Simulation summary

[r2SCAN+rVV10] HBr on Si(111) whose top Si atoms each carry one OH, coverage 0.87 per nm², intact (remark: an idealized termination; at best metastable, as a reacted form is lower in r2SCAN+rVV10): shortest hydrogen bond (O-H···Br, from the surface's H to the acceptor) = 2.72 Å, largest change in Br-H bond length on adsorption = 0.007 Å